formula & space group & system & method & remark & result \\
\hline
amorphous InGaZnO4 quenched at 3 K/ps & - & O atom (bonded to 1 In and 3 Zn at 1.93 to 2.17 Å), quenched structure 8, no defects & DFT (r2SCAN) & such values missed their lab check; a learned potential made the glass & NQCC C_Q for ¹⁷O -1.77 MHz; asymmetry parameter of the nuclear quadrupole interaction 0.18 \\
two-atom system of uncharged Zr and Cs in free space & - & lowest-energy state found, μ > 0 for Cs(δ+) polarity & scalar-relativistic r²SCAN & - & μ(R = 2.4 Å) 4.58 D; μ(R = 2.6 Å) 5.76 D; μ(R = 2.8 Å) 5.66 D; μ(R = 3 Å) 7.57 D \\
reaction of adsorbed Al(CH3)2 with adsorbed WF6 to form adsorbed Al(CH3)2F and WF5 on W(110) & - & - & harmonic transition-state theory on rev-vdW-DF2 & this method missed its lab check on barriers; a bond is so stretched that an adsorbate may be little more than its pieces; only an estimate, as no saddle converged & log10 of the backward rate constant in site⁻¹ s⁻¹ at 300 °C and unit coverages -8.1 \\
an O vacancy near the interface of amorphous Al2O3 on amorphous InGaZn4O7 & - & 1.4 Å into the amorphous InGaZn4O7 from interface 2, total charge 0, reaction: the O vacancy + H2 → 2 H on its cations & hybrid DFT (HSE06) & one path at one site in one model; the reactants have a lower arrangement; not checked against measurements & forward reaction barrier 0.53 eV; reaction energy, ΔE -0.76 eV \\
the gas-phase reaction Cr(triaz)3 → Cr(triaz)2 + triaz & - & triaz: 1,3-diisopropyltriazenido & a collision-limit estimate on ωB97M-V//PBE0-D3(BJ) & not checked against measurements & maximum possible log10 k∞ at 200 °C, k∞ in s⁻¹ -8.8; maximum possible log10 k∞ at 300 °C, k∞ in s⁻¹ -3.3; maximum possible log10 k∞ at 400 °C, k∞ in s⁻¹ 0.5 \\
gas-phase dissociation TaCl4(NHMe)⁺ → TaCl3(NHMe) + Cl⁺ & - & - & ωB97M-V//ωB97X-D3(BJ) & not checked against measurements & E_diss at 0 K 7.88 eV \\
Ir & Fm-3m & in tension along [211], other stresses relaxed & DFT (r2SCAN) & - & energy relative to the unstrained structure at 1% tensile strain 2.7 meV/atom; energy relative to the unstrained structure at 2.5% tensile strain 15.9 meV/atom; energy relative to the unstrained structure at 5% tensile strain 58.9 meV/atom \\
gas-phase reaction Hf(MeCp)2(CH3)2 + HOSiH2OSiH2OH → Hf(OSiH2OSiH2OH)(MeCp)(CH3)2 + MeCpH & - & path: direct proton transfer from the second OH; second reactant: a molecular model of a pair of neighbouring silanols; surface modeled: silica; MeCpH: 1-methylcyclopentadiene & PBE0-D3(BJ)//ωB97X-D3(BJ) & not checked against measurements; part of the path wasn't followed, so the barrier may be higher & enthalpy of the singlet transition state for step 2 of 2 relative to the separated reactants at 298 K 31.4 kJ mol⁻¹ \\
RuO2/o-ZrO2/RuO2 stack in short circuit ((001)-oriented Pca2_1 film, O-terminated (100) electrodes) & - & 8 cation planes thick, rutile RuO2 strained to fit the film, abrupt single-domain model, polarization counted from cubic fluorite, polarity named as it started, planes counted from the interface that the polarization points away from & r²SCAN+rVV10 & not checked against measurements; the film's middle turned into the tetragonal phase; an electrode reconstructed & mean Bader charge per cation in cation plane 7 2.68 e; mean Bader charge per cation in cation plane 8 2.65 e \\
MoCp2Cl adsorbed on Mo(110) & - & - & optB88-vdW//rev-vdW-DF2 & the same calculation in rev-vdW-DF2 missed its lab check; some starts fell apart, so it may be short-lived & formation energy referenced to solid Mo and gas-phase CH4, HCl and H2 6.59 eV \\
cubic strontium titanium trioxide & - & Mo(i) center & DD-RSH-CAM & - & dNN(Mo–O) at q = +6 1.74 Å; dNN(Mo–O) at q = +5 1.82 Å; dNN(Mo–O) at q = +4 1.90 Å; dNN(Mo–O) at q = +2 2.04 Å; dNN(Mo–O) at q = +1 2.08 Å; dNN(Mo–O) at q = 0 2.10 Å \\
Ru(C2H5)(CO)2* → Ru(CO)2* + C2H5* on Ru(10-11) & - & - & r²SCAN+rVV10//rev-vdW-DF2 & the same calculation in rev-vdW-DF2 missed its lab check; the barrier may be far too high, as the path may not begin at the reactant's lowest pose & activation energy (Ea) relative to the adsorbed reactant state 0.64 eV \\
an isolated pair of neutral Te and Hg atoms & - & lowest electronic state found, classical scattering by the repulsive part of the potential, by centre-of-mass energy & scalar-relativistic LDA & not checked against measurements & transport cross-section σtr at E = 100 eV 5.79 Å²; transport cross-section σtr at E = 300 eV 3.88 Å²; transport cross-section σtr at E = 1000 eV 2.28 Å²; transport cross-section σtr at E = 3000 eV 1.28 Å² \\
ZnO (zinc monoxide) & - & Ru(Zn) center, lowest-energy configuration for each charge state & DFT (r2SCAN) & not checked against measurements & min eig(Pij), elastic dipole tensor, q = +1, EF − E_VBM = 0 (positive for expansion) 7.2 eV; middle principal elastic dipole moment at charge +1, Fermi level at VBM (sign convention: positive expands the crystal) 8.1 eV; highest elastic dipole principal value for the defect with charge +1, Fermi level at the top of the valence band (expansion positive) 8.1 eV \\
dissociative electron attachment to gas-phase WF yielding F⁻ and W & - & - & ωB97M-V//ωB97X-D3(BJ) & not checked against measurements; a ground state's spin is unsure & 0 K thermochemical threshold energy 2.12 eV \\
atomic H adsorbed on Rh(111) precovered with 4.0 N per nm² & - & 1.01 nm² cell & rev-vdW-DF2 & - & net atoms-in-molecules (AIM) charge of the adsorbate -0.13 e; work-function difference between the surface with and without the adsorbate 0.00 eV; top harmonic vibrational frequency of the adsorbed species 1149 cm^-1 \\